First-principles data

| formula | space group | system | theory | remark | result |
|---|---|---|---|---|---|
| 4H-SiC | P63mc | P on Si's site next to a vacancy of C, 4H polytype, charge +1, on the C site with 4 Si at 1.88 to 1.90 Å and the Si site with 4 C at 1.89 to 1.90 Å | DFT (r2SCAN) | such values missed their lab check | initial-state contribution to the C 1s XPS binding-energy shift from the pristine crystal, averaged over 3 atoms 2.4 Å from the defect centre 0.84 eV; initial-state contribution to the C 1s XPS binding-energy shift from the pristine crystal, averaged over 6 atoms 3.2 Å from the defect centre 0.71 eV |
| diamond (C) | - | defect pair of a silicon substitutional and interstitial hydrogen, charge state -1 | DFT (r2SCAN) | such values missed their lab check | initial-state contribution to the C 1s XPS binding-energy shift from the pristine crystal, averaged over 3 atoms 1.7 Å from the defect centre -2.64 eV; initial-state contribution to the C 1s XPS binding-energy shift from the pristine crystal, averaged over 3 atoms 2.0 Å from the defect centre -0.83 eV; initial-state contribution to the C 1s XPS binding-energy shift from the pristine crystal, averaged over 3 atoms 2.3 Å from the defect centre -0.82 eV; initial-state shift in C 1s core-electron binding energy (ΔCEBE) from its perfect-crystal value, for a single atom 2.5 Å from the defect center -2.39 eV; initial-state contribution to the C 1s XPS binding-energy shift from the pristine crystal, averaged over 4 atoms 2.7 Å from the defect centre -0.77 eV; initial-state contribution to the C 1s XPS binding-energy shift from the pristine crystal, averaged over 3 atoms 3.5 Å from the defect centre -1.02 eV |